First-principles data

crystal; symmetry; case; method; remark; result
NiAl; Pm-3m; dissolved Y, rich limits set by the pure elements or spontaneous vacancies, ignoring other compounds; RPBE on r2SCAN geometries; the same calculation in r2SCAN missed its lab check; "equilibrium activation energy of diffusion by Al vacancies, from its most stable site (Ni-rich) 2.13 eV; equilibrium activation energy of diffusion by Al vacancies, from its most stable site (Al-rich) 3.17 eV"
tetragonal niobium trialuminide (NbAl3); I4/mmm; Ca in solid solution, rich limits set by the pure elements or spontaneous vacancies, ignoring other compounds; RPBE on r2SCAN geometries; the same calculation in r2SCAN missed its lab check; "equilibrium activation energy of diffusion by Al vacancies, from its most stable site (Nb-rich) 2.78 eV; equilibrium activation energy of diffusion by Al vacancies, from its most stable site (Al-rich) 5.00 eV"
tetragonal titanium trialuminide (TiAl3); I4/mmm; Y in solid solution, rich limits set by the pure elements or spontaneous vacancies, ignoring other compounds; optB86b-vdW on r2SCAN geometries; the same calculation in r2SCAN missed its lab check; "equilibrium activation energy of diffusion by Al vacancies, from its most stable site (Ti-rich) 2.82 eV; equilibrium activation energy of diffusion by Al vacancies, from its most stable site (Al-rich) 5.27 eV"